1. SrCu(SeO3)2 (C2/c, No. 15): r2SCAN (remark: the magnetic order is undecided) site magnetic moment (max.) 0.66 Bohr magnetons, volume magnetization μ0M 0.00 T, energy change from FM to the most stable non-FM ordering 0.0 meV per magnetic atom
2. NbSbO4 (Cc, No. 9): r²SCAN+U net spin moment 0.00 μ_B/atom